Simulation summary

InBi₃S₆ (Cmc2₁, no. 36), P at the S position (site 1 of 4), substituted fraction x = 1/24 by DFT-PBEsol -> substitutional energy 1.99 eV
NiPdGe (P4/nmm, no. 129), Bi at the Ni position, substituted fraction x = 1/8 by DFT-PBEsol -> substitutional energy 4.60 eV
Ti3Sn (Pm-3m), V substituting for Sn, 1 in 8 by LAK (remark: doubtful: it includes the strain energy of another functional's geometry) -> substitutional energy 0.98 eV
Cu₄AuLa (F4̄3m, no. 216), Pt at the Au position, substituted fraction x = 1/4 by vdW-DF-C09 (remark: doubtful: it includes the strain energy of another functional's geometry) -> substitutional energy -0.21 eV
InCu₄Pd (F4̄3m, no. 216), Fe at the Cu position, substituted fraction x = 1/16 by hybrid DFT (HSE06) -> substitutional energy 0.63 eV
Y8Sb3Te4 (C2/m), Bi substituting for Sb (site 1 of 2), 1 in 6 by DFT (r2SCAN) -> substitutional energy 0.71 eV
InAgSe₂ (R3̄m, no. 166), Mg at the Ag position, substituted fraction x = 1/7 by PET-MAD-S 1.6 (machine-learned potential) -> substitutional energy -2.17 eV
Zr₂Hf₃Ge₃ (P6₃/mcm, no. 193), Ga at the Ge position, substituted fraction x = 1/12 by rev-vdW-DF2 (remark: doubtful: it includes the strain energy of another functional's geometry) -> substitutional energy 0.50 eV